ZrCuSiP (P4/nmm) / GGA-PBE / atomic volume 15.3 Å^3/atom
Gd2C (P63/mmc) / GGA-PBE / atomic volume 23.2 Å^3/atom
Mn$_5$Ni$_8$Ge$_3$ (Pm$\bar{3}$m) / r2SCAN+rVV10 / atomic volume 12.0 Å^3/atom
CaCo$_4$P$_3$ (P4/mmm) / r²SCAN / atomic volume 12.8 Å^3/atom